Simulation summary

| Formula | Space group | System | Method | Remark | Surface energy [J/m²] |
|---|---|---|---|---|---|
| (10-2)-oriented HfSe2S surface | No. 11 | - | r2SCAN+rVV10 | - | 0.29 |
| (011)-oriented ordered Cs0.75Na0.25Te surface | No. 71 | - | r2SCAN+rVV10 | may be polar | 0.27 |
| (100)-oriented LaLuO3 surface | No. 62 | - | r2SCAN+rVV10 | - | 1.38 |
| (011)-oriented Ag2HgGeSeS3 surface | No. 1 | - | r2SCAN+rVV10 | - | 0.45 |
| Cd2GaBi5 | Cm | (20-1) surface | r2SCAN+rVV10 | - | 0.37 |
| (010)-oriented SrLaZnRuO6 surface | No. 7 | - | r²SCAN | - | 1.23 |
| Zr3NiGe3 | C2/m | (001) surface, no spin | r²SCAN | - | 1.54 |
| (10-10)-oriented ScNbN2 surface | No. 194 | - | r²SCAN | - | 2.41 |
| (201)-oriented LaMg4Cu2 surface | No. 136 | - | r²SCAN | - | 0.99 |
| (122)-oriented La6Ir3Ga surface | No. 38 | - | r²SCAN | perhaps lowered by a distortion | 0.72 |
| (001)-oriented La3Si2O7Cl3 surface | No. 4 | - | r²SCAN | - | 0.65 |
| (11-20)-oriented La3SnO6 surface | No. 148 | - | r²SCAN | - | 0.71 |
| (111)-oriented AuZnAl surface | No. 216 | - | r²SCAN | - | 0.95 |
| Cd15Be8RuO24 | P1 | (-131) surface | r²SCAN | - | 0.85 |
| (-111)-oriented Ba8Sr7MoO4(O2)14 surface | No. 1 | - | r²SCAN | - | 0.51 |
| (100)-oriented Sb3Te2S2 surface | No. 12 | - | r2SCAN+rVV10 | perhaps lowered by a distortion | 0.22 |
| (01-1)-oriented ordered Hf0.25Ti0.75O2 surface | No. 2 | - | r²SCAN | - | 1.03 |
| (11-1)-oriented Sc5S2 surface | No. 15 | - | r2SCAN+rVV10 | - | 1.31 |
| (10-10)-oriented NbReSi surface | No. 189 | - | r²SCAN | - | 2.72 |
| (100)-oriented Ag24Sb7PS32 surface | No. 8 | - | r²SCAN | - | 0.18 |
| (001)-oriented LiAgO surface | No. 139 | - | r²SCAN | - | 0.54 |
| (041)-oriented LaPO surface | No. 63 | - | r²SCAN | perhaps lowered by a distortion | 0.68 |
| (31-1)-oriented Sr2Hf3S8 surface | No. 12 | - | r²SCAN | - | 0.46 |
| (010)-oriented PtSi29N40 surface | No. 1 | - | r²SCAN | may be polar | 2.39 |
| (11-2)-oriented Co2P surface | No. 174 | - | r²SCAN | - | 1.71 |
| (201)-oriented MgNi2P surface | No. 62 | NM calculation | r²SCAN | - | 1.43 |
| (001)-oriented Na2CdGeS4 surface | No. 82 | - | r²SCAN | - | 0.44 |
| (10-11)-oriented MgBe2As2 surface | No. 164 | - | r2SCAN+rVV10 | - | 0.65 |
| Zr4Co2N | Fd-3m | (100) surface | r²SCAN | - | 2.18 |
| Ca4MgCu | F-43m | (331) surface | r²SCAN | - | 0.64 |
| (211)-oriented A-site-ordered perovskite YCu3V4O12 surface | - | - | r²SCAN | - | 1.12 |
| (100)-oriented B2 FeCo surface | - | - | r²SCAN | - | 2.97 |